Relaxed structures from a DFT study of Mg on Si's site next to P on Si's site in SiO2 (P3221)

They can include metastable forms and reference structures, such as a clean host or a free molecule. Learned potentials proposed many of the starting structures, and made any amorphous part.

A periodic cell (MgO96PSi46, net moment 1 μB), relaxed in HSE06:
144
Lattice="-12.4556 4.3147 0 -2.4911 -12.9442 0 7.4733 4.3147 10.9336" pbc="T T T"
Si -6.12 -10.688 0.021
Si -8.583 -6.381 0.044
Si -11.18 -2.082 0.007
Mg -13.59 -6.065 0.11
O -2.255 -6.109 0.611
O -12.221 2.496 0.64
O -4.715 -10.461 0.747
O -7.167 -6.074 0.718
O -9.774 -1.766 0.735
O -4.762 -1.838 0.723
O -7.243 2.512 0.708
O -11.794 -6.001 0.757
O -4.7 -6.811 1.129
O -12.235 -2.587 1.113
O -7.271 -2.504 1.093
O -2.261 -2.501 1.134
O -9.737 1.747 1.086
O -4.741 1.794 1.101
O -9.549 -6.874 1.31
O -2.218 -11.227 1.354
Si -6.113 -6.568 1.847
Si -1.227 -6.594 1.755
P -10.967 -6.547 1.845
Si -3.693 -2.284 1.846
Si -8.677 -2.227 1.819
Si -11.158 2.081 1.772
Si -6.154 2.054 1.812
Si -3.659 -10.936 1.899
O -11.512 -7.851 2.465
O -6.631 -7.935 2.519
O -1.735 -7.944 2.475
O -9.143 -3.613 2.516
O -6.65 0.696 2.521
O -4.148 -3.656 2.563
O 0.799 -3.541 2.559
O -1.787 0.684 2.599
O -1.064 -5.407 2.848
O 1.48 -0.986 2.778
O -8.529 -1.088 2.948
O -6.02 3.221 2.919
O -3.633 -9.735 3.017
O -10.838 -5.557 3.026
O -6.018 -5.433 2.988
O -3.612 -1.146 2.982
Si -10.074 4.399 3.547
Si -7.555 -8.644 3.637
Si -2.65 -8.624 3.622
Si -0.13 -4.338 3.608
Si -7.583 0.019 3.648
Si -9.971 -4.323 3.687
Si -5.095 -4.315 3.692
Si -2.678 -0.044 3.699
O -3.534 -7.472 4.323
O -8.509 1.136 4.346
O 1.488 1.203 4.251
O -8.494 -7.543 4.353
O -10.997 -3.313 4.383
O -1.067 -3.292 4.396
O -6.04 -3.201 4.374
O -3.622 1.019 4.454
O -9.168 3.668 4.645
O 0.837 -5.087 4.66
O -4.123 3.593 4.737
O -1.678 -9.266 4.751
O -9 -4.993 4.769
O -1.721 -0.765 4.784
O -6.646 -0.679 4.754
O -4.198 -4.994 4.851
Si 1.319 -6.405 5.442
Si -8.662 2.342 5.408
Si 1.299 2.301 5.424
Si -8.615 -6.394 5.476
Si -3.675 -6.379 5.489
Si -1.205 -2.113 5.487
Si -6.171 -2.031 5.483
Si -3.708 2.235 5.503
O -9.717 -1.804 6.136
O -7.24 2.737 6.053
O -7.201 -6.176 6.204
O -2.264 -6.097 6.213
O -4.737 -1.777 6.179
O 0.215 -1.811 6.182
O -2.292 2.464 6.237
O 2.712 2.542 6.157
O 2.729 -2.417 6.537
O 0.222 1.771 6.503
O -7.25 6.14 6.549
O -4.721 -6.938 6.59
O 0.242 -6.821 6.562
O -2.263 -2.585 6.614
O -7.23 -2.464 6.616
O -4.814 1.862 6.608
Si -6.279 2.141 7.211
Si -6.143 -6.695 7.298
Si -1.162 -6.553 7.298
Si -8.669 -2.208 7.306
Si -3.679 -2.248 7.293
Si 1.319 -2.214 7.29
Si -1.161 2.023 7.295
Si 3.788 2.089 7.271
O -6.951 0.787 7.714
O -1.624 -7.921 8.01
O 3.321 -7.911 7.987
O -4.216 -3.6 8.01
O 0.852 -3.571 8.028
O 3.315 0.731 7.994
O -4.186 4.907 7.996
O -1.584 0.66 8.054
O -5.975 -5.555 8.429
O -1.002 -5.393 8.409
O 3.842 -5.368 8.416
O -3.504 -1.105 8.41
O 1.434 -1.047 8.396
O -6.143 3.206 8.42
O -0.98 3.197 8.39
O 3.925 3.255 8.372
Si -7.69 0.151 9.021
Si 2.382 -8.605 9.096
Si -5.081 -4.41 9.085
Si -0.056 -4.308 9.137
Si -2.569 -0.018 9.14
Si 2.361 0.06 9.111
Si -5.164 4.271 9.119
Si -0.082 4.323 9.105
O -6.088 -3.246 9.695
O 3.752 -3.043 9.652
O 1.447 -7.514 9.815
O -3.492 1.105 9.814
O 1.396 1.175 9.764
O -6.079 5.407 9.801
O -1.049 5.43 9.775
O -1.024 -3.247 9.894
O -6.641 -0.278 10.09
O 0.877 -5.001 10.246
O -4.241 3.583 10.247
O 5.789 3.611 10.203
O -4.169 -5.007 10.261
O -1.695 -0.741 10.299
O 3.251 -0.583 10.292
O 0.827 3.675 10.268
Si 3.763 -2.003 10.877
Si 1.291 2.281 10.932
Si 6.258 2.251 10.917
Si -1.182 6.545 10.93

A periodic cell (MgO96PSi46, charge -1), relaxed in HSE06:
144
Lattice="-12.4556 4.3147 0 -2.4911 -12.9442 0 7.4733 4.3147 10.9336" pbc="T T T"
P -13.664 -6.425 0.045
Si -3.749 -6.218 0.021
Si -11.166 -2.025 0.009
Si -8.665 2.245 0.012
O -4.701 -10.552 0.685
O -12.261 -6.299 0.682
O -7.24 -6.034 0.716
O -2.274 -5.998 0.698
O -4.788 -1.783 0.715
O -9.758 -1.744 0.743
O -12.245 2.477 0.696
O -7.234 2.47 0.709
O -9.73 -6.866 1.024
O -2.166 -11.284 1.144
O -12.252 -2.475 1.11
O -7.275 -2.525 1.084
O -2.292 -2.531 1.107
O -4.722 1.742 1.069
O -9.742 1.779 1.114
O -4.71 -6.602 1.292
Si -3.641 -10.943 1.817
Si -11.114 -6.658 1.795
Si -1.232 -6.508 1.795
Si -3.711 -2.254 1.82
Si -8.673 -2.233 1.83
Si -11.169 2.047 1.815
Si -6.126 2.031 1.808
Si -6.186 -6.46 1.866
O -11.572 -8 2.532
O -6.675 -7.858 2.497
O -1.699 -7.876 2.516
O -9.168 -3.595 2.536
O -4.22 -3.586 2.563
O 0.815 -3.612 2.554
O -1.571 0.646 2.562
O -6.612 0.702 2.577
O -11.024 -5.437 2.825
O -3.48 -9.745 2.873
O -1.075 -5.383 2.949
O -8.501 -1.077 2.935
O -3.52 -1.085 2.92
O 1.426 -1.083 2.902
O -5.975 3.224 2.882
O -6.176 -5.329 3.021
Si -7.554 -8.611 3.612
Si -2.599 -8.615 3.621
Si -10.121 -4.341 3.601
Si -10.074 4.297 3.637
Si -5.151 -4.279 3.685
Si -0.104 -4.328 3.67
Si -7.577 0.015 3.682
Si -2.564 -0.022 3.655
O -11.141 -3.303 4.282
O -3.471 1.122 4.323
O 1.455 1.125 4.294
O -8.514 -7.566 4.375
O -3.565 -7.568 4.375
O -6.049 -3.182 4.428
O -1.007 -3.239 4.437
O -8.529 1.121 4.362
O -1.654 -9.32 4.726
O -9.212 -5.071 4.71
O 0.854 -5.066 4.729
O -4.179 -5.028 4.739
O -4.047 3.656 4.657
O -6.679 -0.694 4.807
O -1.661 -0.729 4.788
O -9.171 3.621 4.768
Si 1.297 -6.457 5.413
Si -3.609 2.306 5.418
Si 1.324 2.263 5.436
Si -8.686 -6.391 5.47
Si -3.701 -6.381 5.462
Si -1.163 -2.069 5.536
Si -8.615 2.284 5.489
Si -6.217 -2.04 5.56
O -9.696 -2.002 6.028
O 2.747 2.508 6.143
O -7.17 2.612 6.091
O -2.173 2.566 6.111
O -7.271 -6.077 6.18
O -2.282 -6.114 6.179
O -4.759 -1.788 6.209
O 0.247 -1.778 6.255
O 0.217 -6.859 6.545
O -4.669 1.914 6.53
O -4.778 -6.806 6.586
O -2.266 -2.519 6.628
O 2.769 -2.458 6.616
O 0.268 1.794 6.561
O -7.251 6.081 6.592
O -7.254 -2.561 6.663
Si -6.144 2.002 7.225
Si -1.183 -6.563 7.274
Si -6.202 -6.543 7.293
Si -8.754 -2.415 7.303
Si -3.691 -2.218 7.321
Si 3.769 1.992 7.288
Si -1.156 2.082 7.261
Si 1.356 -2.245 7.35
O -9.233 -3.911 7.792
O -6.593 0.618 7.754
O 3.253 0.614 7.936
O -1.661 -7.916 8.007
O 0.881 -3.649 7.977
O -1.678 0.733 7.969
O -4.189 5.047 8.003
O -4.185 -3.556 8.085
O -6.044 -5.382 8.417
O -1.021 -5.4 8.378
O -3.539 -1.059 8.421
O -6.017 3.18 8.362
O -1.025 3.228 8.388
O 3.59 -5.761 8.509
O 1.423 -1.12 8.507
O 3.85 3.073 8.481
Si 2.358 -8.734 9.049
Si -0.038 -4.338 9.097
Mg 4.662 -4.324 9.057
Si -2.588 0.037 9.104
Si -5.125 4.283 9.081
Si -0.12 4.345 9.112
Si -5.103 -4.314 9.152
Si 2.343 0.043 9.15
O 1.379 1.218 9.719
O 1.45 -7.605 9.762
O -0.959 -3.217 9.807
O 3.652 -2.959 9.827
O -6.074 5.365 9.815
O -1.085 5.452 9.78
O -6.087 -3.247 9.926
O -3.504 1.116 9.857
O 0.85 -5.071 10.219
O -1.637 -0.691 10.185
O -4.152 3.638 10.201
O 5.809 3.58 10.193
O -4.177 -4.996 10.276
O 0.776 3.691 10.28
O -6.625 -0.825 10.434
O 3.234 -0.438 10.397
Si 1.349 -6.449 10.878
Si -1.141 -2.046 10.892
Si 6.256 2.213 10.917
Si 1.27 2.291 10.917

A periodic cell (MgO96PSi46, net moment 1 μB), relaxed in DD-r2SCAN (41.7% exact exchange):
144
Lattice="-12.2604 4.2471 0 -2.4521 -12.7414 0 7.3562 4.2471 10.7833" pbc="T T T"
Si -5.994 -10.498 0.026
Si -8.44 -6.267 0.041
Si -10.991 -2.031 0.001
Mg -13.375 -5.928 0.139
O -2.186 -5.999 0.574
O -11.972 2.451 0.595
O -4.577 -10.301 0.704
O -7.019 -5.989 0.684
O -11.575 -5.901 0.715
O -4.632 -1.797 0.671
O -9.571 -1.746 0.684
O -7.072 2.485 0.656
O -4.586 -6.716 1.136
O -12.006 -2.542 1.123
O -7.1 -2.466 1.114
O -2.174 -2.465 1.149
O -9.524 1.72 1.111
O -4.61 1.768 1.127
O -9.375 -6.773 1.307
O -2.128 -11.079 1.376
Si -1.202 -6.514 1.725
P -10.791 -6.463 1.812
Si -6.003 -6.498 1.823
Si -3.616 -2.27 1.815
Si -8.521 -2.219 1.79
Si -10.961 2.018 1.75
Si -6.038 2 1.785
Si -3.568 -10.8 1.875
O -1.73 -7.866 2.397
O -11.36 -7.757 2.391
O -9.006 -3.606 2.44
O -6.57 0.643 2.437
O -6.541 -7.861 2.454
O -4.106 -3.639 2.483
O 0.776 -3.548 2.475
O -1.77 0.618 2.518
O 1.439 -1.024 2.793
O -1.075 -5.37 2.851
O -8.418 -1.115 2.941
O -5.949 3.126 2.921
O -3.593 -9.633 3.013
O -10.691 -5.5 3.001
O -5.939 -5.395 2.981
O -3.574 -1.173 2.977
Si -9.935 4.329 3.502
Si -7.463 -8.51 3.592
Si -2.629 -8.5 3.568
Si -9.839 -4.255 3.627
Si -5.031 -4.254 3.637
Si -0.155 -4.272 3.556
Si -7.485 0.014 3.59
Si -2.661 -0.041 3.644
O -8.389 -7.382 4.25
O -3.5 -7.33 4.228
O -8.395 1.149 4.248
O 1.446 1.209 4.181
O -10.843 -3.21 4.271
O -1.076 -3.18 4.274
O -5.963 -3.128 4.284
O -3.592 1.057 4.335
O -9.017 3.656 4.61
O -1.66 -9.086 4.712
O 0.788 -4.958 4.653
O -8.892 -4.876 4.741
O -6.549 -0.634 4.71
O -4.089 3.586 4.728
O -4.131 -4.883 4.806
O -1.725 -0.7 4.769
Si -8.502 2.325 5.331
Si -8.463 -6.273 5.398
Si -3.59 -6.262 5.406
Si 1.317 -6.281 5.366
Si -1.171 -2.052 5.404
Si -6.052 -1.981 5.403
Si -3.634 2.22 5.427
Si 1.304 2.289 5.357
O -7.068 2.676 5.94
O -9.51 -1.77 6.011
O 0.263 -1.779 6.049
O 2.734 2.514 6.036
O -7.03 -6.08 6.067
O -2.164 -6.005 6.079
O -4.607 -1.751 6.053
O -2.203 2.422 6.105
O -4.587 -6.822 6.535
O 0.302 -6.732 6.514
O 2.737 -2.371 6.48
O 0.28 1.757 6.466
O -7.075 6.036 6.507
O -2.17 -2.554 6.554
O -7.062 -2.419 6.563
O -4.683 1.81 6.558
Si -6.155 2.074 7.116
Si -6.027 -6.613 7.187
Si -1.119 -6.482 7.195
Si -8.514 -2.187 7.204
Si -3.598 -2.241 7.187
Si 1.314 -2.198 7.185
Si -1.127 1.971 7.197
Si 3.753 2.035 7.175
O -6.842 0.73 7.59
O -9.003 -3.572 7.841
O 3.244 0.678 7.845
O -4.136 4.791 7.843
O -1.62 -7.846 7.855
O -4.165 -3.589 7.854
O 0.823 -3.555 7.876
O -1.578 0.607 7.905
O -5.908 -5.506 8.343
O -0.998 -5.358 8.329
O 3.766 -5.313 8.333
O -3.467 -1.137 8.331
O 1.381 -1.063 8.311
O -6.061 3.116 8.332
O -1.001 3.111 8.318
O 3.852 3.163 8.301
Si -5.011 -4.356 8.948
Si -7.592 0.154 8.904
Si 2.332 -8.468 8.974
Si -0.07 -4.247 9.01
Si -2.548 -0.024 9.013
Si 2.299 0.06 8.982
Si -5.1 4.204 8.988
Si -0.106 4.255 8.978
O -6.025 -3.168 9.519
O 3.667 -2.953 9.481
O -3.461 1.115 9.641
O 1.358 1.2 9.593
O -5.998 5.359 9.627
O -1.048 5.391 9.602
O 1.412 -7.358 9.65
O -1.03 -3.168 9.722
O -6.568 -0.222 9.997
O 0.858 -4.883 10.14
O -4.182 3.565 10.131
O 5.7 3.597 10.098
O -4.128 -4.89 10.153
O -1.674 -0.693 10.186
O 3.176 -0.537 10.179
O 0.794 3.659 10.159
Si 3.713 -1.951 10.723
Si 6.184 2.235 10.767
Si 1.292 2.272 10.779
Si -1.141 6.467 10.78

A periodic cell (MgO96PSi46, charge -1), relaxed in DD-r2SCAN (41.7% exact exchange):
144
Lattice="-12.2604 4.2471 0 -2.4521 -12.7414 0 7.3562 4.2471 10.7833" pbc="T T T"
P -13.432 -6.294 0.041
Si -3.672 -6.108 0.018
Si -10.976 -1.98 0.008
Si -8.514 2.232 0.013
O -4.584 -10.39 0.646
O -12.025 -6.188 0.637
O -7.073 -5.948 0.677
O -2.19 -5.914 0.651
O -9.55 -1.73 0.684
O -4.663 -1.744 0.674
O -12.003 2.432 0.651
O -7.074 2.446 0.663
O -2.087 -11.107 1.146
O -9.532 -6.754 1.063
O -7.105 -2.493 1.114
O -2.208 -2.496 1.126
O -12.009 -2.44 1.137
O -9.538 1.744 1.138
O -4.605 1.705 1.084
O -4.586 -6.522 1.298
Si -3.566 -10.801 1.79
Si -10.934 -6.575 1.779
Si -6.064 -6.397 1.84
Si -1.197 -6.434 1.774
Si -8.522 -2.23 1.803
Si -3.636 -2.241 1.797
Si -10.977 1.98 1.793
Si -6.018 1.973 1.78
O -6.574 -7.792 2.427
O -11.427 -7.92 2.459
O -1.687 -7.799 2.452
O -9.047 -3.593 2.457
O -4.175 -3.57 2.494
O 0.787 -3.617 2.475
O -6.543 0.643 2.492
O -1.554 0.583 2.491
O -10.887 -5.396 2.842
O -3.441 -9.641 2.875
O -1.087 -5.343 2.948
O -8.403 -1.108 2.933
O -3.483 -1.108 2.923
O 1.382 -1.126 2.913
O -5.897 3.124 2.886
O -6.083 -5.302 3.011
Si -7.457 -8.481 3.565
Si -2.577 -8.489 3.579
Si -9.987 -4.275 3.557
Si -0.128 -4.262 3.619
Si -5.09 -4.218 3.637
Si -7.487 0.006 3.625
Si -2.542 -0.018 3.607
Si -9.94 4.218 3.595
O -10.974 -3.199 4.197
O 1.407 1.127 4.212
O -3.432 1.157 4.212
O -8.407 -7.401 4.261
O -3.532 -7.422 4.29
O -5.983 -3.106 4.335
O -1.011 -3.132 4.321
O -8.416 1.133 4.27
O -1.639 -9.144 4.702
O -9.086 -4.947 4.69
O -4.126 -4.911 4.715
O 0.811 -4.942 4.716
O -9.031 3.601 4.74
O -4.017 3.645 4.656
O -6.588 -0.65 4.763
O -1.659 -0.665 4.773
Si -3.539 2.288 5.348
Si -8.535 -6.271 5.392
Si -3.624 -6.264 5.394
Si 1.295 -6.328 5.351
Si 1.319 2.237 5.368
Si -8.462 2.261 5.417
Si -6.105 -1.989 5.483
Si -1.129 -2.011 5.457
O -9.499 -1.95 5.929
O -2.092 2.521 5.997
O 2.753 2.455 6.03
O -7.008 2.552 5.983
O -7.107 -5.987 6.057
O -2.19 -6.023 6.057
O -4.637 -1.763 6.087
O 0.292 -1.747 6.133
O 0.269 -6.763 6.503
O -4.651 -6.698 6.544
O 0.31 1.759 6.515
O -4.544 1.852 6.481
O -7.086 5.968 6.532
O -7.096 -2.523 6.607
O -2.181 -2.492 6.566
O 2.771 -2.426 6.56
Si -6.027 1.927 7.129
Si -6.091 -6.466 7.196
Si -1.146 -6.49 7.18
Si -8.598 -2.392 7.208
Si -3.616 -2.219 7.217
Si 3.734 1.931 7.19
Si -1.126 2.02 7.167
Si 1.351 -2.228 7.253
O -6.497 0.545 7.613
O -9.097 -3.877 7.662
O 0.843 -3.623 7.841
O 3.198 0.564 7.811
O -1.673 0.672 7.826
O -1.658 -7.841 7.862
O -4.139 -3.562 7.921
O -4.142 4.918 7.852
O -1.027 -5.359 8.304
O -5.986 -5.34 8.344
O -5.934 3.069 8.285
O -1.041 3.134 8.315
O 3.521 -5.709 8.428
O -3.499 -1.105 8.351
O 1.377 -1.128 8.418
O 3.785 2.99 8.387
Si 2.307 -8.596 8.924
Mg 4.572 -4.26 8.938
Si -5.05 -4.25 9.024
Si -0.063 -4.271 8.978
Si -2.573 0.026 8.981
Si 2.291 0.038 9.03
Si -5.067 4.205 8.955
Si -0.145 4.269 8.99
O 1.4 -7.461 9.596
O -0.974 -3.137 9.646
O 1.345 1.226 9.565
O -6.002 5.311 9.64
O -1.086 5.402 9.616
O -6 -3.138 9.745
O 3.574 -2.875 9.652
O -3.483 1.127 9.68
O 0.824 -4.958 10.113
O -1.631 -0.64 10.092
O -4.106 3.618 10.099
O 5.709 3.56 10.083
O -4.137 -4.881 10.171
O 0.743 3.661 10.172
O -6.531 -0.76 10.335
O 3.17 -0.405 10.285
Si 1.343 -6.334 10.726
Si -1.11 -1.995 10.752
Si 6.176 2.194 10.765
Si 1.269 2.273 10.772

A periodic cell (MgO96PSi46, net moment 1 μB), relaxed in HSEsol:
144
Lattice="-12.3311 4.2716 0 -2.4662 -12.8149 0 7.3987 4.2716 10.8366" pbc="T T T"
Si -6.046 -10.575 0.019
Si -8.488 -6.304 0.038
Si -11.053 -2.043 0.002
Mg -13.419 -5.969 0.081
O -2.203 -6.026 0.576
O -12.055 2.459 0.602
O -4.616 -10.38 0.7
O -7.06 -6.017 0.683
O -11.643 -5.896 0.747
O -9.63 -1.752 0.694
O -4.667 -1.804 0.674
O -7.126 2.496 0.661
O -4.615 -6.756 1.138
O -12.078 -2.555 1.125
O -7.146 -2.487 1.113
O -2.197 -2.496 1.145
O -9.59 1.715 1.11
O -4.649 1.773 1.132
O -2.134 -11.153 1.325
O -9.427 -6.808 1.313
Si -1.208 -6.537 1.731
P -10.846 -6.484 1.832
Si -6.04 -6.529 1.827
Si -3.642 -2.282 1.818
Si -8.571 -2.229 1.8
Si -11.028 2.033 1.755
Si -6.084 2.018 1.794
Si -3.591 -10.875 1.859
O -1.729 -7.895 2.417
O -11.415 -7.794 2.404
O -6.572 -7.904 2.46
O -4.131 -3.654 2.498
O -9.051 -3.624 2.457
O 0.786 -3.553 2.509
O -1.742 0.608 2.531
O -6.603 0.653 2.46
O 1.45 -1.011 2.786
O -1.08 -5.384 2.857
O -5.989 3.158 2.926
O -3.566 -9.703 2.994
O -10.733 -5.535 3.043
O -5.978 -5.42 2.99
O -3.587 -1.169 2.976
O -8.464 -1.117 2.955
Si -9.983 4.355 3.512
Si -7.5 -8.556 3.602
Si -2.627 -8.549 3.584
Si -0.153 -4.294 3.582
Si -7.523 0.012 3.612
Si -9.876 -4.277 3.658
Si -5.057 -4.282 3.655
Si -2.66 -0.048 3.656
O 1.452 1.214 4.186
O -8.427 -7.423 4.271
O -3.533 -7.404 4.258
O -10.894 -3.235 4.306
O -5.995 -3.159 4.318
O -1.089 -3.215 4.316
O -8.445 1.144 4.28
O -3.594 1.064 4.338
O -9.068 3.67 4.627
O -1.654 -9.142 4.731
O 0.797 -4.994 4.675
O -6.58 -0.646 4.732
O -4.103 3.602 4.735
O -8.917 -4.898 4.772
O -4.145 -4.928 4.815
O -1.735 -0.716 4.794
Si -8.503 -6.31 5.428
Si -3.615 -6.314 5.432
Si 1.326 -6.319 5.401
Si -1.192 -2.076 5.446
Si -6.092 -2 5.436
Si -3.655 2.228 5.442
Si -8.557 2.333 5.359
Si 1.311 2.292 5.377
O -7.119 2.699 5.974
O -7.068 -6.112 6.107
O -2.177 -6.05 6.099
O -9.572 -1.767 6.057
O -4.644 -1.758 6.094
O 0.246 -1.789 6.097
O -2.223 2.44 6.135
O 2.745 2.515 6.063
O 0.3 -6.777 6.547
O 2.74 -2.385 6.508
O 0.271 1.757 6.482
O -7.117 6.065 6.53
O -4.614 -6.857 6.575
O -2.204 -2.578 6.597
O -7.114 -2.437 6.595
O -4.72 1.809 6.566
Si -6.19 2.088 7.145
Si -6.058 -6.635 7.238
Si -1.129 -6.517 7.227
Si -3.637 -2.255 7.239
Si 1.316 -2.206 7.226
Si -1.136 1.986 7.227
Si 3.777 2.042 7.205
Si -8.565 -2.192 7.251
O -6.877 0.736 7.628
O -1.622 -7.887 7.899
O 3.276 -7.857 7.891
O -4.209 -3.603 7.918
O 0.837 -3.572 7.926
O -1.583 0.614 7.943
O 3.275 0.679 7.887
O -4.144 4.824 7.887
O -1.002 3.134 8.348
O 3.873 3.183 8.328
O -5.953 -5.525 8.397
O -1.008 -5.377 8.357
O 3.792 -5.335 8.383
O -3.495 -1.132 8.376
O 1.389 -1.061 8.353
O -6.08 3.135 8.364
Si 2.344 -8.523 9.017
Si -5.082 -4.351 9.033
Si 2.318 0.063 9.027
Si -7.633 0.167 8.951
Si -5.117 4.229 9.029
Si -0.106 4.282 9.021
Si -0.07 -4.273 9.054
Si -2.559 -0.021 9.056
O 3.684 -2.959 9.521
O -6.07 -3.179 9.614
O 1.365 1.208 9.634
O -1.061 5.415 9.648
O 1.402 -7.42 9.698
O -3.478 1.122 9.691
O -6.035 5.38 9.669
O -1.036 -3.194 9.776
O -6.611 -0.196 10.066
O 5.723 3.608 10.149
O -4.155 -4.92 10.21
O 0.863 -4.923 10.184
O -1.678 -0.698 10.23
O 3.195 -0.534 10.236
O -4.198 3.588 10.182
O 0.797 3.679 10.209
Si 3.732 -1.958 10.775
Si 6.212 2.236 10.815
Si 1.294 2.283 10.829
Si -1.16 6.501 10.829

A periodic cell (MgO96PSi46, charge -1), relaxed in HSEsol:
144
Lattice="-12.3311 4.2716 0 -2.4662 -12.8149 0 7.3987 4.2716 10.8366" pbc="T T T"
P -13.514 -6.337 0.041
Si -3.697 -6.146 0.017
Si -11.04 -1.995 0.009
Si -8.564 2.238 0.014
O -12.097 -6.222 0.638
O -4.61 -10.45 0.65
O -7.118 -5.978 0.683
O -2.208 -5.944 0.655
O -4.694 -1.753 0.679
O -9.61 -1.735 0.695
O -12.077 2.446 0.657
O -7.118 2.457 0.67
O -9.591 -6.799 1.059
O -12.084 -2.456 1.139
O -7.151 -2.511 1.115
O -2.226 -2.515 1.128
O -4.633 1.714 1.087
O -9.597 1.751 1.143
O -2.1 -11.177 1.157
O -4.615 -6.554 1.307
Si -3.586 -10.859 1.801
Si -10.997 -6.608 1.783
Si -1.207 -6.464 1.781
Si -8.571 -2.236 1.813
Si -3.659 -2.25 1.805
Si -11.042 1.997 1.802
Si -6.051 1.99 1.789
Si -6.101 -6.426 1.851
O -6.605 -7.829 2.445
O -11.484 -7.96 2.473
O -1.691 -7.838 2.467
O -9.089 -3.606 2.477
O -4.193 -3.585 2.511
O 0.8 -3.631 2.496
O -1.554 0.591 2.511
O -6.566 0.653 2.514
O -10.946 -5.417 2.844
O -3.46 -9.687 2.884
O -8.446 -1.104 2.943
O -3.502 -1.106 2.93
O 1.389 -1.119 2.919
O -5.93 3.153 2.893
O -1.093 -5.364 2.958
O -6.123 -5.32 3.024
Si -7.494 -8.527 3.582
Si -2.587 -8.535 3.595
Si -10.04 -4.298 3.573
Si -0.124 -4.286 3.639
Si -7.522 0.009 3.645
Si -2.552 -0.018 3.625
Si -9.992 4.246 3.61
Si -5.115 -4.24 3.656
O -11.043 -3.226 4.216
O 1.416 1.132 4.233
O -3.453 1.156 4.236
O -3.552 -7.47 4.313
O -8.454 -7.45 4.288
O -8.463 1.136 4.294
O -1.017 -3.159 4.351
O -6.016 -3.128 4.362
O -1.644 -9.198 4.721
O -9.138 -4.98 4.71
O 0.821 -4.976 4.736
O -4.144 -4.943 4.734
O -4.033 3.661 4.673
O -6.621 -0.656 4.789
O -1.665 -0.675 4.794
O -9.08 3.621 4.758
Si 1.297 -6.372 5.374
Si -8.589 -6.311 5.42
Si -3.649 -6.304 5.419
Si 1.323 2.248 5.394
Si -8.512 2.274 5.442
Si -3.563 2.296 5.375
Si -6.145 -2.004 5.514
Si -1.139 -2.028 5.487
O -9.561 -1.967 5.957
O -2.112 2.54 6.03
O -7.054 2.579 6.014
O -2.212 -6.053 6.093
O -7.158 -6.016 6.093
O -4.673 -1.77 6.125
O 2.762 2.475 6.064
O 0.285 -1.754 6.171
O 0.261 -6.809 6.527
O 0.304 1.766 6.541
O -4.579 1.86 6.509
O -4.687 -6.741 6.569
O -7.146 -2.54 6.639
O -2.202 -2.51 6.597
O 2.781 -2.439 6.588
O -7.135 5.998 6.561
Si -6.131 -6.5 7.231
Si -1.156 -6.524 7.215
Si -8.655 -2.406 7.245
Si -6.069 1.942 7.163
Si 3.75 1.945 7.226
Si -1.136 2.036 7.201
Si -3.641 -2.227 7.256
Si 1.357 -2.237 7.29
O -9.147 -3.904 7.697
O -6.541 0.553 7.652
O 3.217 0.568 7.848
O -1.663 -7.883 7.905
O 0.859 -3.644 7.88
O -1.678 0.68 7.867
O -4.162 4.949 7.893
O -4.158 -3.576 7.969
O -1.029 -5.384 8.341
O -5.969 3.091 8.324
O -6.017 -5.368 8.382
O -3.52 -1.102 8.39
O 3.806 3.008 8.431
O -1.046 3.157 8.353
O 3.534 -5.74 8.47
O 1.386 -1.132 8.462
Si 2.326 -8.65 8.967
Si -0.053 -4.298 9.021
Mg 4.593 -4.285 8.978
Si -2.581 0.026 9.026
Si -5.091 4.227 8.999
Si -0.141 4.293 9.035
Si -5.074 -4.278 9.071
Si 2.308 0.038 9.075
O 1.411 -7.515 9.649
O 1.352 1.228 9.611
O -0.972 -3.164 9.697
O 3.592 -2.897 9.701
O -3.5 1.125 9.736
O -6.036 5.331 9.694
O -1.094 5.424 9.667
O -6.039 -3.173 9.8
O -1.63 -0.65 10.134
O -4.12 3.634 10.143
O 5.75 3.574 10.128
O 0.84 -4.992 10.158
O -4.153 -4.915 10.219
O 0.753 3.679 10.22
O 3.194 -0.406 10.336
O -6.573 -0.774 10.375
Si 1.353 -6.376 10.778
Si -1.114 -2.013 10.803
Si 6.211 2.2 10.818
Si 1.275 2.281 10.824
